Simulation summary

* MgGeN2 (I-42d), As substituting for N, 1 in 20: HSE06 (remark: doubtful: it includes the strain energy of another functional's geometry) substitution energy 2.92 eV
* CsYbS2 (No. 194), Se on the S site (Se(S)), 1-in-16 replacement: PBEsol density of states within about 0.4 eV of the Fermi level 3.137 states/eV per atom
* Ba5Nb4O15 (No. 164), Ni on the Nb site (Ni(Nb)) (3-fold site), 1-in-4 replacement: HSE06 lattice constant a 5.732 Å, lattice constant c 11.70 Å, mean distance from the doped site to its 3 nearest neighbours 1.741 Å, change in volume per atom -3.011 %
* Ca7Sn2GeN2 (No. 65): PBEsol density of states within about 0.4 eV of the Fermi level 0.212 states/eV per atom
* Ba8Ir4Cu3Au (No. 160): LDA (remark: doubtful: it includes the strain energy of another functional's geometry) energy of mixing from Ba2IrCu and Ba2IrAu in the R3m structure 0.132 meV/atom
* VPt3(0001) surface (No. 194), 4.5 Å thick film: HSE06 (remark: doubtful: it includes the strain energy of another functional's geometry) surface energy 1.58 J/m²
* Sc2Ni9Ga (P4/mmm), Fe substituting for Ni (site 3 of 4), 1 in 36: r2SCAN lattice constant a 3.668 Å, lattice constant c 10.70 Å, mean distance from the doped site to its 12 nearest neighbours 2.613 Å, change in volume per atom 0.443 %
* Ni2CuAl3 (No. 11), neutral Cu vacancy (V(Cu)), 24-atom supercell, referenced to the pure elements: WC (remark: doubtful: it includes the strain energy of another functional's geometry) formation energy 0.33 eV
* Mg9Zr3ZnCu23 (No. 157): r2SCAN density of states within about 0.4 eV of the Fermi level 0.402 states/eV per atom
* Ag4Cu5(001) surface (No. 2), 17.5 Å thick film: PBEsol theoretical band gap 0.00 eV
* SrCrNiP2 (No. 119), neutral Cr vacancy (V(Cr)), 25-atom supercell, referenced to the pure elements: PBEsol formation energy 0.64 eV
* WSi2C3(100) surface (No. 44), 6.1 Å thick film: optB88-vdW (remark: doubtful: it includes the strain energy of another functional's geometry) surface energy 2.12 J/m²
* CsRbK2Cl4 (P2/m), neutral Rb vacancy, 32-atom cell: PBEsol net spin moment of the cell 0.985 μB, largest spin moment on one atom 0.108 μB
* 9R Li (R-3m), (0001) surface, 7.4 Å film: PET-MAD-S 1.6 (machine-learned potential) surface energy 0.51 J/m²
* ordered CuIn0.5Al0.5O2 (No. 44), Ga on the In site (Ga(In)), 1-in-4 replacement: HSE06 theoretical widest gap near the Fermi level 2.579 eV, theoretical gap between filled and empty levels 2.579 eV
* Au6InBi5 (No. 155): PBEsol formation energy -0.09 eV per atom